First-principles data

formula; space group; functional; remark; result
Y4BiAsTe2; P2/m; r2SCAN+rVV10; -; elastic constant (C46) 21.4 GPa
C12H11N3OS; P-1; r2SCAN+rVV10; -; "elastic constant (C44) 8.5 GPa; elastic constant (C55) 7.3 GPa; elastic constant (C66) 3.5 GPa; elastic constant (C14) -1.9 GPa; elastic constant (C15) 0.0 GPa; elastic constant (C16) 0.8 GPa"
Ca2CuSi2; C2/m; r²SCAN; -; "elastic constant (C11) 115 GPa; elastic constant (C12) 39.2 GPa; elastic constant (C13) 23.5 GPa; elastic constant (C22) 135 GPa; elastic constant (C23) 36.7 GPa; elastic constant (C33) 119 GPa"
Sr2Fe2(PO4)3F2; P-1; r2SCAN+U; -; "elastic constant (C24) 6.5 GPa; elastic constant (C25) -3.5 GPa; elastic constant (C26) -4.0 GPa; elastic constant (C34) -1.1 GPa; elastic constant (C35) -3.0 GPa; elastic constant (C36) -0.4 GPa"
SmCoSi2; Cmcm; r²SCAN; -; "elastic constant (C11) 200 GPa; elastic constant (C12) 88.6 GPa; elastic constant (C13) 67.2 GPa; elastic constant (C22) 233 GPa; elastic constant (C23) 101 GPa; elastic constant (C33) 230 GPa"
C10H12AgF3N2O2; P-1; r2SCAN+rVV10; -; "elastic constant (C11) 30.0 GPa; elastic constant (C12) 17.6 GPa; elastic constant (C13) 15.0 GPa; elastic constant (C22) 24.8 GPa; elastic constant (C23) 19.1 GPa; elastic constant (C33) 32.1 GPa"
Fe2AlB2; Cmmm; r²SCAN; -; "elastic constant (C11) 470 GPa; elastic constant (C12) 127 GPa; elastic constant (C13) 130 GPa; elastic constant (C22) 428 GPa; elastic constant (C23) 125 GPa; elastic constant (C33) 421 GPa"
BaAu2Se2; I4_1/amd; r2SCAN+rVV10; elastically unstable; "elastic constant (C11) 65.7 GPa; elastic constant (C12) 6.7 GPa; elastic constant (C13) 24.4 GPa; elastic constant (C33) 97.2 GPa; elastic constant (C44) -1.1 GPa; elastic constant (C66) 3.6 GPa"
KFeCr2O8; C2/m; r2SCAN+U; -; "elastic constant (C44) 19.6 GPa; elastic constant (C55) 12.0 GPa; elastic constant (C66) 24.9 GPa; elastic constant (C15) -8.4 GPa; elastic constant (C25) -4.3 GPa; elastic constant (C35) -2.8 GPa"
MoMnRhSi; F-43m; r²SCAN; -; "elastic constant (C11) 326 GPa; elastic constant (C12) 158 GPa; elastic constant (C44) 117 GPa"
monoclinic PrNbO4; -; r²SCAN; -; "elastic constant (C11) 180 GPa; elastic constant (C12) 51.3 GPa; elastic constant (C13) 119 GPa; elastic constant (C22) 186 GPa; elastic constant (C23) 96.9 GPa; elastic constant (C33) 253 GPa"
BaPt2Sn2; P21/m; r²SCAN; -; elastic constant (C46) -8.7 GPa
Y2C; Cmcm; r²SCAN; elastically unstable; "elastic constant (C44) 58.1 GPa; elastic constant (C55) 43.6 GPa; elastic constant (C66) -24.8 GPa"
Hf4NbC4; I4/m; r²SCAN; -; "elastic constant (C11) 419 GPa; elastic constant (C12) 83.6 GPa; elastic constant (C13) 126 GPa; elastic constant (C33) 408 GPa; elastic constant (C44) 124 GPa; elastic constant (C66) 166 GPa"
Zr6MoRh; I4/mmm; r²SCAN; -; "elastic constant (C11) 175 GPa; elastic constant (C12) 105 GPa; elastic constant (C13) 81.0 GPa; elastic constant (C33) 157 GPa; elastic constant (C44) 37.6 GPa; elastic constant (C66) 75.3 GPa"
Rb2TlInCl6; P21/c; r2SCAN+rVV10; -; elastic constant (C46) 1.5 GPa